First-principles data

compound, case, functional, remark, result
gaseous B2Cl4, name: diboron tetrachloride, G0W0@ωB97X-D3(BJ)//ωB97X-D3(BJ), -, "binding energy of occupied level 7 (counted from the highest, with levels of like energy grouped) 15.2 eV; binding energy of occupied level 8 (counted from the highest, with levels of like energy grouped) 16.9 eV; binding energy of occupied level 9 (counted from the highest, with levels of like energy grouped) 18.4 eV"
gaseous W(C6H6)(CO)2, name: (benzene)dicarbonyltungsten, G0W0@ωB97X-D3(BJ)//ωB97X-D3(BJ), not checked against measurements, "binding energy of occupied level 7 (counted from the highest, with levels of like energy grouped) 15.0 eV; binding energy of occupied level 8 (counted from the highest, with levels of like energy grouped) 15.3 eV; binding energy of occupied level 9 (counted from the highest, with levels of like energy grouped) 15.5 eV; binding energy of occupied level 10 (counted from the highest, with levels of like energy grouped) 16.5 eV; binding energy of occupied level 11 (counted from the highest, with levels of like energy grouped) 17.6 eV; binding energy of occupied level 12 (counted from the highest, with levels of like energy grouped) 17.8 eV"
gaseous MoCpCl, name: chloro(cyclopentadienyl)molybdenum, G0W0@ωB97X-D3(BJ)//ωB97X-D3(BJ), not checked against measurements, "binding energy of occupied level 7 (counted from the highest, with levels of like energy grouped) 11.9 eV; binding energy of occupied level 8 (counted from the highest, with levels of like energy grouped) 13.7 eV; binding energy of occupied level 9 (counted from the highest, with levels of like energy grouped) 13.9 eV; binding energy of occupied level 10 (counted from the highest, with levels of like energy grouped) 14.5 eV; binding energy of occupied level 11 (counted from the highest, with levels of like energy grouped) 18.2 eV; binding energy of occupied level 12 (counted from the highest, with levels of like energy grouped) 18.6 eV"
gaseous RhF(CO)2, name: dicarbonylfluororhodium, G0W0@ωB97X-D3(BJ)//ωB97X-D3(BJ), not checked against measurements, "binding energy of occupied level 7 (counted from the highest, with levels of like energy grouped) 17.0 eV; binding energy of occupied level 8 (counted from the highest, with levels of like energy grouped) 17.2 eV; binding energy of occupied level 9 (counted from the highest, with levels of like energy grouped) 17.5 eV; binding energy of occupied level 10 (counted from the highest, with levels of like energy grouped) 20.0 eV; binding energy of occupied level 11 (counted from the highest, with levels of like energy grouped) 33.7 eV; binding energy of occupied level 12 (counted from the highest, with levels of like energy grouped) 35.8 eV"
gaseous SiCl4(NHMe2), name: tetrachloro(dimethylamine)silicon, G0W0@ωB97X-D3(BJ)//ωB97X-D3(BJ), -, "binding energy of occupied level 7 (counted from the highest, with levels of like energy grouped) 14.3 eV; binding energy of occupied level 8 (counted from the highest, with levels of like energy grouped) 14.3 eV; binding energy of occupied level 9 (counted from the highest, with levels of like energy grouped) 14.5 eV; binding energy of occupied level 10 (counted from the highest, with levels of like energy grouped) 15.0 eV; binding energy of occupied level 11 (counted from the highest, with levels of like energy grouped) 15.2 eV; binding energy of occupied level 12 (counted from the highest, with levels of like energy grouped) 16.5 eV"
gaseous TaO2(OH), name: hydroxodioxotantalum, G0W0@ωB97X-D3(BJ)//ωB97X-D3(BJ), not checked against measurements, "binding energy of occupied level 7 (counted from the highest, with levels of like energy grouped) 13.2 eV; binding energy of occupied level 8 (counted from the highest, with levels of like energy grouped) 13.7 eV; binding energy of occupied level 9 (counted from the highest, with levels of like energy grouped) 17.7 eV; binding energy of occupied level 10 (counted from the highest, with levels of like energy grouped) 27.1 eV; binding energy of occupied level 11 (counted from the highest, with levels of like energy grouped) 31.2 eV"
gaseous HfH(NMe2), name: (dimethylamido)hydridohafnium, G0W0@ωB97X-D3(BJ)//ωB97X-D3(BJ), not checked against measurements; the spin-orbit correction may lower a closed shell slightly too much, "binding energy of occupied level 7 (counted from the highest, with levels of like energy grouped) 15.5 eV; binding energy of occupied level 8 (counted from the highest, with levels of like energy grouped) 16.0 eV; binding energy of occupied level 9 (counted from the highest, with levels of like energy grouped) 20.3 eV; binding energy of occupied level 10 (counted from the highest, with levels of like energy grouped) 23.3 eV; binding energy of occupied level 11 (counted from the highest, with levels of like energy grouped) 27.6 eV"
gaseous NiMe2, name: dimethylnickel, G0W0@ωB97X-D3(BJ)//ωB97X-D3(BJ), not checked against measurements; a ground state's spin is unsure, "binding energy of occupied level 7 (counted from the highest, with levels of like energy grouped) 11.4 eV; binding energy of occupied level 8 (counted from the highest, with levels of like energy grouped) 12.1 eV; binding energy of occupied level 9 (counted from the highest, with levels of like energy grouped) 12.2 eV; binding energy of occupied level 10 (counted from the highest, with levels of like energy grouped) 12.4 eV; binding energy of occupied level 11 (counted from the highest, with levels of like energy grouped) 12.7 eV; binding energy of occupied level 12 (counted from the highest, with levels of like energy grouped) 13.4 eV"
gaseous Ge(vinyl)2, name: divinylgermanium, G0W0@ωB97X-D3(BJ)//ωB97X-D3(BJ), -, "binding energy of occupied level 7 (counted from the highest, with levels of like energy grouped) 15.1 eV; binding energy of occupied level 8 (counted from the highest, with levels of like energy grouped) 15.8 eV; binding energy of occupied level 9 (counted from the highest, with levels of like energy grouped) 16.7 eV; binding energy of occupied level 10 (counted from the highest, with levels of like energy grouped) 18.6 eV; binding energy of occupied level 11 (counted from the highest, with levels of like energy grouped) 19.4 eV"
gaseous HfCl3Br, name: bromotrichlorohafnium, G0W0@ωB97X-D3(BJ)//ωB97X-D3(BJ), not checked against measurements, "binding energy of occupied level 7 (counted from the highest, with levels of like energy grouped) 14.2 eV; binding energy of occupied level 8 (counted from the highest, with levels of like energy grouped) 24.0 eV; binding energy of occupied level 9 (counted from the highest, with levels of like energy grouped) 25.0 eV"
gaseous RuI(CO)4, name: tetracarbonyliodoruthenium, G0W0@ωB97X-D3(BJ)//ωB97X-D3(BJ), not checked against measurements, "binding energy of occupied level 7 (counted from the highest, with levels of like energy grouped) 10.8 eV; binding energy of occupied level 8 (counted from the highest, with levels of like energy grouped) 10.9 eV; binding energy of occupied level 9 (counted from the highest, with levels of like energy grouped) 11.1 eV; binding energy of occupied level 10 (counted from the highest, with levels of like energy grouped) 15.1 eV; binding energy of occupied level 11 (counted from the highest, with levels of like energy grouped) 16.1 eV; binding energy of occupied level 12 (counted from the highest, with levels of like energy grouped) 16.5 eV"
gaseous TaCl3(OtBu), name: (tert-butoxo)trichlorotantalum, G0W0@ωB97X-D3(BJ)//ωB97X-D3(BJ), not checked against measurements, "binding energy of occupied level 7 (counted from the highest, with levels of like energy grouped) 12.2 eV; binding energy of occupied level 8 (counted from the highest, with levels of like energy grouped) 12.4 eV; binding energy of occupied level 9 (counted from the highest, with levels of like energy grouped) 12.8 eV; binding energy of occupied level 10 (counted from the highest, with levels of like energy grouped) 13.0 eV; binding energy of occupied level 11 (counted from the highest, with levels of like energy grouped) 13.6 eV; binding energy of occupied level 12 (counted from the highest, with levels of like energy grouped) 13.7 eV"